Simulation summary

Within r²SCAN shifted to the HSE06 gap, LiPbVO5 (space group C2/c) is found to have a long-wavelength refractive index of 2.04, an optical permittivity ε_opt of 4.14, an optical constant n at 589 nm of 2.11, a zero-frequency electronic birefringence Δn(0) of 0.091, a Δn at 589 nm of 0.090 and an Abbe number (ν_d) of 17.
Within r²SCAN shifted to the HSE06 gap, Ra2RhNbO6 (space group Fm-3m) is found to have a long-wavelength refractive index of 2.38, an optical permittivity ε_opt of 5.66, an optical constant n at 589 nm of 2.48, a threshold energy for direct absorption of 1 per micrometer of 3.01 eV, a calculated absorption onset relative to the band gap of 0.34 eV and a threshold energy for direct absorption of 10 per micrometer of 3.97 eV.
Na3NdAc2Te6 (space group C2/m) was studied in r²SCAN+rVV10 shifted to the HSE06 gap, where its long-wavelength refractive index equals 2.53, its optical permittivity ε_opt equals 6.41, its optical constant n at 589 nm equals 2.83, its zero-frequency electronic birefringence Δn(0) equals 0.117, its Δn at 589 nm equals 0.184 and its threshold energy for direct absorption of 1 per micrometer equals 2.76 eV.
Within r²SCAN+rVV10 shifted to the HSE06 gap, KTlCuBr6 (space group P1) is found to have a long-wavelength refractive index of 2.00, an optical permittivity ε_opt of 3.99, an optical constant n at 589 nm of 2.16, a zero-frequency electronic birefringence Δn(0) of 0.217, a Δn at 589 nm of 0.352 and a threshold energy for direct absorption of 1 per micrometer of 2.31 eV.
Within r²SCAN+rVV10 shifted to the HSE06 gap, ZrPoO (space group P4/nmm) is found to have a long-wavelength refractive index of 3.48, an optical permittivity ε_opt of 12.1, an optical constant n at 589 nm of 3.89, a zero-frequency electronic birefringence Δn(0) of 0.731, a Δn at 589 nm of 0.555 and a threshold energy for direct absorption of 1 per micrometer of 1.34 eV.
AcScO2S (space group P4mm) was studied in r²SCAN shifted to the HSE06 gap, where its long-wavelength refractive index equals 2.11, its optical permittivity ε_opt equals 4.43, its optical constant n at 589 nm equals 2.16, its zero-frequency electronic birefringence Δn(0) equals 0.023, its Δn at 589 nm equals 0.035 and its Abbe number (ν_d) equals 27.
SrVOF5 (space group Pbcm) was studied in r²SCAN shifted to the HSE06 gap, where its long-wavelength refractive index equals 1.66, its optical permittivity ε_opt equals 2.75, its optical constant n at 589 nm equals 1.68, its zero-frequency electronic birefringence Δn(0) equals 0.080, its Δn at 589 nm equals 0.087 and its Abbe number (ν_d) equals 39.
Within r²SCAN+rVV10 shifted to the HSE06 gap, Sr2SiTe2S2 (space group P21/m) is found to have a long-wavelength refractive index of 2.46, an optical permittivity ε_opt of 6.07, an optical constant n at 589 nm of 2.65, a zero-frequency electronic birefringence Δn(0) of 0.211, a Δn at 589 nm of 0.313 and a threshold energy for direct absorption of 1 per micrometer of 2.84 eV.
C12H17NO5S (space group P-1) was studied in r²SCAN+rVV10 shifted to the HSE06 gap, where its long-wavelength refractive index equals 1.69, its optical permittivity ε_opt equals 2.85, its optical constant n at 589 nm equals 1.72, its zero-frequency electronic birefringence Δn(0) equals 0.209, its Δn at 589 nm equals 0.235 and its Abbe number (ν_d) equals 34.
Within r²SCAN+rVV10 shifted to the HSE06 gap, Na2Ag2ThSe4 (space group C2/m) is found to have a long-wavelength refractive index of 2.55, an optical permittivity ε_opt of 6.49, an optical constant n at 589 nm of 2.82, a zero-frequency electronic birefringence Δn(0) of 0.092, a Δn at 589 nm of 0.165 and a threshold energy for direct absorption of 1 per micrometer of 2.21 eV.
cubic K2PtBr6 (space group Fm-3m) was studied in r²SCAN+rVV10 shifted to the HSE06 gap, where its long-wavelength refractive index equals 2.13, its optical permittivity ε_opt equals 4.52, its optical constant n at 589 nm equals 2.33, its threshold energy for direct absorption of 1 per micrometer equals 2.66 eV, its calculated absorption onset relative to the band gap equals 0.67 eV and its threshold energy for direct absorption of 10 per micrometer equals 2.84 eV.
Within r²SCAN shifted to the HSE06 gap, KTaWO6 (space group Ima2) is found to have a long-wavelength refractive index of 1.99, an optical permittivity ε_opt of 3.96, an optical constant n at 589 nm of 2.05, a zero-frequency electronic birefringence Δn(0) of 0.053, a Δn at 589 nm of 0.063 and an Abbe number (ν_d) of 23.
CsTcF5 (space group Imma) was studied in r²SCAN shifted to the HSE06 gap, where its long-wavelength refractive index equals 1.53, its optical permittivity ε_opt equals 2.34, its optical constant n at 589 nm equals 1.55, its zero-frequency electronic birefringence Δn(0) equals 0.034, its Δn at 589 nm equals 0.030 and its Abbe number (ν_d) equals 42.
Within r²SCAN+rVV10 shifted to the HSE06 gap, C16H12CdN6S4 (space group P21/c) is found to have a long-wavelength refractive index of 1.95, an optical permittivity ε_opt of 3.79, an optical constant n at 589 nm of 2.11, a zero-frequency electronic birefringence Δn(0) of 0.258, a Δn at 589 nm of 0.427 and a threshold energy for direct absorption of 1 per micrometer of 2.27 eV.
Within r²SCAN+U+rVV10 shifted to the HSE06 gap, InCrCl4 (space group C2/c) is found to have a long-wavelength refractive index of 2.06, an optical permittivity ε_opt of 4.25, an optical constant n at 589 nm of 2.20, a zero-frequency electronic birefringence Δn(0) of 0.015, a Δn at 589 nm of 0.058 and a threshold energy for direct absorption of 1 per micrometer of 2.34 eV.
Within r²SCAN shifted to the HSE06 gap, Sr2Sc2(B2O5)(BO3)2 (space group P-1) is found to have a long-wavelength refractive index of 1.73, an optical permittivity ε_opt of 2.98, an optical constant n at 589 nm of 1.75, a zero-frequency electronic birefringence Δn(0) of 0.085, a Δn at 589 nm of 0.089 and an Abbe number (ν_d) of 58.
Within r²SCAN shifted to the HSE06 gap, La5AlSi2O13 (space group Pm) is found to have a long-wavelength refractive index of 1.86, an optical permittivity ε_opt of 3.45, an optical constant n at 589 nm of 1.88, a zero-frequency electronic birefringence Δn(0) of 0.004, a Δn at 589 nm of 0.004 and an Abbe number (ν_d) of 51.
Within r²SCAN+rVV10 shifted to the HSE06 gap, CsAg3Cl4 (space group Cmmm) is found to have a long-wavelength refractive index of 1.86, an optical permittivity ε_opt of 3.46, an optical constant n at 589 nm of 1.91, a zero-frequency electronic birefringence Δn(0) of 0.208, a Δn at 589 nm of 0.245 and a threshold energy for direct absorption of 1 per micrometer of 3.38 eV.
Ac(OH)2Cl (space group P21/m) was studied in r²SCAN shifted to the HSE06 gap, where its long-wavelength refractive index equals 1.77, its optical permittivity ε_opt equals 3.12, its optical constant n at 589 nm equals 1.79, its zero-frequency electronic birefringence Δn(0) equals 0.021, its Δn at 589 nm equals 0.021 and its Abbe number (ν_d) equals 55.
AuPS2 (space group Cm) was studied in r²SCAN+rVV10 shifted to the HSE06 gap, where its long-wavelength refractive index equals 3.42, its optical permittivity ε_opt equals 11.7, its optical constant n at 589 nm equals 3.86, its zero-frequency electronic birefringence Δn(0) equals 1.141, its Δn at 589 nm equals 1.395 and its threshold energy for direct absorption of 1 per micrometer equals 1.23 eV.
NaSeO2Br (space group P21/m) was studied in r²SCAN shifted to the HSE06 gap, where its long-wavelength refractive index equals 2.05, its optical permittivity ε_opt equals 4.20, its optical constant n at 589 nm equals 2.15, its zero-frequency electronic birefringence Δn(0) equals 0.358, its Δn at 589 nm equals 0.462 and its Abbe number (ν_d) equals 12.
Within r²SCAN shifted to the HSE06 gap, Ba3CaOs2O9 (space group P-3m1) is found to have a long-wavelength refractive index of 2.41, an optical permittivity ε_opt of 5.83, an optical constant n at 589 nm of 2.71, a zero-frequency electronic birefringence Δn(0) of 0.004, a Δn at 589 nm of 0.002 and a threshold energy for direct absorption of 1 per micrometer of 2.75 eV.
C4H8Br2CuN2O4 (space group C2/c) was studied in r²SCAN+rVV10 shifted to the HSE06 gap, where its long-wavelength refractive index equals 1.86, its optical permittivity ε_opt equals 3.45, its optical constant n at 589 nm equals 1.95, its zero-frequency electronic birefringence Δn(0) equals 0.484, its Δn at 589 nm equals 0.613 and its Abbe number (ν_d) equals 9.8.
Sr3ZrTi2O9 (space group C2/m) was studied in r²SCAN shifted to the HSE06 gap, where its long-wavelength refractive index equals 2.13, its optical permittivity ε_opt equals 4.56, its optical constant n at 589 nm equals 2.20, its zero-frequency electronic birefringence Δn(0) equals 0.006, its Δn at 589 nm equals 0.006 and its Abbe number (ν_d) equals 23.